Calculated properties

Within r2SCAN meta-GGA, Pt2ZnAl3 in #26 is found to have a density of states at the Fermi energy including spin-orbit interaction of 0.17 per eV per atom and an E_coh with spin-orbit coupling of 4.57 eV/atom.